{"compound": "ordered Ga0.625Al0.375As", "space_group": "No. 156", "system": "ordered, space group P3m1, 38% unlike pairs", "method": "HSE06@PBE", "calculated smallest direct gap [eV]": 1.171}
{"compound": "cubic perovskite CaHfO3", "space_group": "Pm-3m", "system": "at 3 GPa", "method": "PBEsol", "remark": "doubtful", "hole mass (harmonic mean over directions) [m_e]": 1.221}